1. tetragonal BaTiO3 (P4mm), Ga on Ti's site: r²SCAN (remark: the perfect host is probably unstable at 0 K) Ga–O nearest-neighbour bond length for charge +1 1.86 Å, Ga displacement from the ideal lattice site, charge state +1 0.46 Å, Ga–O nearest-neighbour bond length for charge 0 1.99 Å, Ga displacement from the ideal lattice site, charge state 0 0.18 Å, Ga–O nearest-neighbour bond length for charge -1 2.00 Å, Ga displacement from the ideal lattice site, charge state -1 0.03 Å
2. rhombohedral yttrium oxyfluoride, Ga incorporated on the Y sublattice: HSE06 (remark: this charge state isn't settled) Ga–O nearest-neighbour bond length for charge +3 1.85 Å, Ga displacement from the ideal lattice site, charge state +3 0.71 Å, Ga–O nearest-neighbour bond length for charge +2 1.87 Å, Ga displacement from the ideal lattice site, charge state +2 0.53 Å, Ga–O nearest-neighbour bond length for charge 0 1.88 Å, Ga displacement from the ideal lattice site, charge state 0 0.57 Å
3. cubic scandium oxide (Ia-3), Ga incorporated on the Sc sublattice, 8a site, CN = 6 (O), d_avg = 2.12 Å: DD-RSH-CAM (remark: this charge state isn't settled) Ga–O nearest-neighbour bond length for charge +2 1.86 Å, Ga displacement from the ideal lattice site, charge state +2 0.31 Å, Ga–O nearest-neighbour bond length for charge +1 1.95 Å, Ga displacement from the ideal lattice site, charge state +1 0.12 Å, Ga–O nearest-neighbour bond length for charge 0 2.03 Å, Ga displacement from the ideal lattice site, charge state 0 0.00 Å
4. Aurivillius-phase strontium bismuth tantalate (Cmc21), Ga incorporated on the Bi sublattice: DD-RSH-CAM Ga–O nearest-neighbour bond length for charge 0 1.84 Å, Ga displacement from the ideal lattice site, charge state 0 1.65 Å, Ga–O nearest-neighbour bond length for charge -2 2.21 Å, Ga displacement from the ideal lattice site, charge state -2 0.14 Å
5. LiNbO3-type lithium tantalate, Ga incorporated on the Ta sublattice: HSE06 Ga–O nearest-neighbour bond length for charge +3 1.79 Å, Ga displacement from the ideal lattice site, charge state +3 1.50 Å, Ga–O nearest-neighbour bond length for charge -2 1.94 Å, Ga displacement from the ideal lattice site, charge state -2 0.01 Å
6. YAG (YAG), Ga incorporated on the Y sublattice: HSE06 Ga–O nearest-neighbour bond length for charge 0 2.04 Å, Ga displacement from the ideal lattice site, charge state 0 0.51 Å, Ga–O nearest-neighbour bond length for charge -2 2.48 Å, Ga displacement from the ideal lattice site, charge state -2 0.01 Å
7. Dy2O3 (Ia-3), Ga on Dy's site, on the 8a site with 6 O neighbours at a mean 2.28 Å: r²SCAN Ga–O nearest-neighbour bond length for charge +2 1.92 Å, Ga displacement from the ideal lattice site, charge state +2 0.38 Å, Ga–O nearest-neighbour bond length for charge +1 2.00 Å, Ga displacement from the ideal lattice site, charge state +1 0.16 Å